Calculated properties

Task: estimate the HSE06 on r²SCAN geometries result for an H atom (neighbours Ga at 1.57 Å (which has 4 O); nearest O at 2.77 and 2.83 Å) at an O vacancy holding one H (charge +1; as H on metal; the missing O was bonded to 2 Ga and 1 Zn; nearest metals Ga at 1.9 Å, Zn at 2.4 Å, Ga at 2.9 Å, Ga at 3.0 Å and In at 3.5 Å) in amorphous InGaZnO$_4$ (a-InGaZnO$_4$) (remark: such values missed their lab check, which had only other elements; a learned potential made the glass).
Answer: ²H quadrupole coupling constant C_Q 0.072 MHz and quadrupolar asymmetry parameter η$_Q$ 0.01